Simulation summary

| Crystal | Symmetry | Case | Method | Remark | Result |
|---|---|---|---|---|---|
| Ag2SiTe3 | Cmc21 | - | GGA-PBEsol | - | CBM effective mass 0.07 mₑ |
| Mg2Sc3Pd4 | - | (0001) film, about 9 Å thick (on the ordered crystal's own axes), with Hf for the outermost Sc | GGA-PBEsol | - | density of states N(E) averaged over approximately EF ± 0.2 eV 0.834 states/eV per atom |
| Ag2CuSbSe4 | I-42m | Mg substituting for Ag, 1 in 8 | r²SCAN | - | lattice parameter along the a axis 5.805 angstrom; lattice parameter c 12.30 angstrom; average distance from the dopant site to its 4 nearest neighbors 2.592 angstrom; lattice volume change on a per-atom basis 0.526 % |
| ordered Ga0.5Al0.5Se0.5S0.5 | No. 156 | two-dimensional structure, 4-layer slab | PBEsol+D3 | - | calculated bandgap energy 0.55 eV |
| BaSr2CrF8 | No. 2 | V_Sr^{×} center, 36-atom simulation cell, with respect to the elemental phases | GGA-PBEsol | - | formation enthalpy 4.61 eV |
| KMnSbI6 | No. 149 | (11-20)-oriented surface, d_slab = 11.3 Å | HISS | - | net magnetization 0.56 μ_B/atom |
| Au4In3Sn2Sb | No. 156 | V_Sn^{×} center (4-fold site), 30-site supercell | r²SCAN | - | avg. 1NN radial relaxation around the defect (+ outward, − inward) 0.067 angstrom; max. displacement of host atoms 0.219 angstrom |
| Ti4Zn | No. 139 | Ti_Zn^{×} center, Ti-rich limit, 25-atom supercell | MS-PBEl | doubtful: it includes the strain energy of another functional's geometry | formation enthalpy 0.77 eV |
| LaZrTe3 | No. 12 | (110)-oriented surface, d_slab = 7.8 Å | GGA-PBEsol | - | density of states N(E) averaged over approximately EF ± 0.2 eV 0.622 states/eV per atom |
| Co3Ag2 | No. 156 | - | r²SCAN | - | formation energy per atom 0.26 eV per atom |
| Sc6Ga2N | No. 225 | - | HSE | - | calculated bandgap energy 0.00 eV |
| RbCaSb | No. 129 | (100)-oriented surface, d_slab = 13.3 Å | DFT-LDA | doubtful: it includes the strain energy of another functional's geometry | surface energy per unit area 0.54 J/m^2 |